Y2Rh3Al [R-3m]; DFT-r2SCAN; E_form: -0.9 eV/atom